Simulation summary

crystal, space group, theory, Pb 6s electron count per atom (filled states), "lead 6s band centre (filled states only, Fermi level at zero) [eV]", Pb 6p electron count per atom (filled states), "lead 6p band centre (filled states only, Fermi level at zero) [eV]", Ru 4d electron count per atom (filled states), "ruthenium 4d band centre (filled states only, Fermi level at zero) [eV]"
perovskite PbRuO3, Pnma, r2SCAN meta-GGA, 1.9, -6.73, 0.8, -4.87, 6.0, -3.89